Computed values

Zr16H (P3m1), no spin / r2SCAN / formation enthalpy -0.02 eV per atom